First-principles data

We ran r2SCAN+rVV10 on C<sub>6</sub>H<sub>8</sub>Cl<sub>2</sub>N<sub>2</sub>Pd (P2/c) and found that its electrons per atom (filled shells, C 2p) is 2.8, its band centre from the valence band top (filled shells, C 2p) is -5.39 eV, its electrons per atom (filled shells, Cl 3p) is 5.5 and its band centre from the valence band top (filled shells, Cl 3p) is -2.84 eV.

When Ba3SrCa2W2O12 (P1) is calculated with r2SCAN, the electrons per atom (filled shells, Ba 5p) is 5.9, the band centre from the valence band top (filled shells, Ba 5p) is -10.50 eV, the electrons per atom (filled shells, W 5d) is 3.1, the band centre from the valence band top (filled shells, W 5d) is -3.78 eV, the electrons per atom (filled shells, O 2p) is 5.1 and the band centre from the valence band top (filled shells, O 2p) is -1.74 eV.

We ran r2SCAN on Ir<sub>3</sub>Rh<sub>12</sub>Cr (P4/mmm) and found that its electrons per atom (filled shells, Cr 3d) is 4.8, its band centre from the Fermi level (filled shells, Cr 3d) is -2.24 eV, its electrons per atom (filled shells, Rh 4d) is 8.1, its band centre from the Fermi level (filled shells, Rh 4d) is -3.23 eV, its electrons per atom (filled shells, Ir 5d) is 7.8 and its band centre from the Fermi level (filled shells, Ir 5d) is -3.54 eV.

We ran r2SCAN on UNa<sub>2</sub>Te<sub>2</sub>O<sub>10</sub> (C2/m) and found that its electrons per atom (filled shells, Te 5p) is 1.3, its band centre from the valence band top (filled shells, Te 5p) is -5.17 eV, its electrons per atom (filled shells, O 2p) is 4.8 and its band centre from the valence band top (filled shells, O 2p) is -2.22 eV.

When Ga<sub>3</sub>Mn<sub>2</sub>Ti<sub>3</sub> (P-62m) is calculated with r2SCAN, the electrons per atom (filled shells, Ga 4p) is 2.4 and the band centre from the Fermi level (filled shells, Ga 4p) is -3.10 eV.

When aluminium antimonate (Cmmm) is calculated with r2SCAN, the electrons per atom (filled shells, O 2p) is 5.1 and the band centre from the valence band top (filled shells, O 2p) is -3.11 eV.

When SnZr<sub>3</sub>Sc (P-1) is calculated with r2SCAN, the electrons per atom (filled shells, Sc 3d) is 1.8, the band centre from the Fermi level (filled shells, Sc 3d) is -1.24 eV, the electrons per atom (filled shells, Zr 4d) is 3.1, the band centre from the Fermi level (filled shells, Zr 4d) is -1.44 eV, the electrons per atom (filled shells, Sn 5s) is 1.3 and the band centre from the Fermi level (filled shells, Sn 5s) is -8.02 eV.

We ran r2SCAN on Pt<sub>2</sub>PdLa<sub>3</sub> (R-3c) and found that its electrons per atom (filled shells, La 5d) is 2.1, its band centre from the Fermi level (filled shells, La 5d) is -2.57 eV, its electrons per atom (filled shells, La 4f) is 0.2, its band centre from the Fermi level (filled shells, La 4f) is -2.74 eV, its electrons per atom (filled shells, Pd 4d) is 9.2 and its band centre from the Fermi level (filled shells, Pd 4d) is -3.63 eV.

We ran r2SCAN on Nb<sub>3</sub>CrSe<sub>6</sub> (P6<sub>3</sub>22) and found that its electrons per atom (filled shells, Cr 3d) is 4.8, its band centre from the Fermi level (filled shells, Cr 3d) is -2.86 eV, its electrons per atom (filled shells, Nb 4d) is 4.2, its band centre from the Fermi level (filled shells, Nb 4d) is -2.98 eV, its electrons per atom (filled shells, Se 4p) is 4.4 and its band centre from the Fermi level (filled shells, Se 4p) is -3.98 eV.

When SnTl<sub>3</sub>Li<sub>4</sub> (I4/mmm) is calculated with r2SCAN, the electrons per atom (filled shells, Tl 6s) is 1.5, the band centre from the Fermi level (filled shells, Tl 6s) is -6.41 eV, the electrons per atom (filled shells, Tl 6p) is 2.2, the band centre from the Fermi level (filled shells, Tl 6p) is -2.36 eV, the electrons per atom (filled shells, Sn 5s) is 1.5 and the band centre from the Fermi level (filled shells, Sn 5s) is -6.97 eV.

We ran r2SCAN on PdHgTl<sub>2</sub>F<sub>6</sub> (Fm-3m) and found that its electrons per atom (filled shells, Tl 6s) is 1.9, its band centre from the valence band top (filled shells, Tl 6s) is -3.88 eV, its electrons per atom (filled shells, Tl 6p) is 0.4, its band centre from the valence band top (filled shells, Tl 6p) is -4.52 eV, its electrons per atom (filled shells, Hg 5d) is 9.9 and its band centre from the valence band top (filled shells, Hg 5d) is -5.58 eV.

When Pr2NiO4 (I4/mmm) is calculated with r2SCAN+U, the electrons per atom (filled shells, Pr 5d) is 1.3, the band centre from the valence band top (filled shells, Pr 5d) is -3.70 eV, the electrons per atom (filled shells, Ni 3d) is 8.2, the band centre from the valence band top (filled shells, Ni 3d) is -2.90 eV, the electrons per atom (filled shells, O 2p) is 5.0 and the band centre from the valence band top (filled shells, O 2p) is -3.25 eV.

We ran r2SCAN on Sc<sub>4</sub>PTe<sub>2</sub>S (P2/m) and found that its electrons per atom (filled shells, Te 5p) is 4.7, its band centre from the Fermi level (filled shells, Te 5p) is -3.89 eV, its electrons per atom (filled shells, S 3p) is 4.8 and its band centre from the Fermi level (filled shells, S 3p) is -5.53 eV.

We ran r2SCAN on BaP<sub>3</sub> (C2/m) and found that its electrons per atom (filled shells, Ba 5p) is 6.0, its band centre from the valence band top (filled shells, Ba 5p) is -14.09 eV, its electrons per atom (filled shells, P 3p) is 3.8 and its band centre from the valence band top (filled shells, P 3p) is -4.25 eV.

When ZnCrY<sub>2</sub>As<sub>2</sub>O<sub>2</sub> (P-4m2) is calculated with r2SCAN, the electrons per atom (filled shells, Y 4d) is 1.4, the band centre from the Fermi level (filled shells, Y 4d) is -4.70 eV, the electrons per atom (filled shells, Cr 3d) is 5.0, the band centre from the Fermi level (filled shells, Cr 3d) is -2.09 eV, the electrons per atom (filled shells, Zn 3d) is 10 and the band centre from the Fermi level (filled shells, Zn 3d) is -7.77 eV.

When Ni<sub>3</sub>VSb<sub>2</sub>P<sub>6</sub>O<sub>24</sub> (R3) is calculated with r2SCAN+U, the electrons per atom (filled shells, Sb 5p) is 1.3, the band centre from the valence band top (filled shells, Sb 5p) is -5.39 eV, the electrons per atom (filled shells, P 3p) is 1.0, the band centre from the valence band top (filled shells, P 3p) is -5.63 eV, the electrons per atom (filled shells, O 2p) is 5.0 and the band centre from the valence band top (filled shells, O 2p) is -3.62 eV.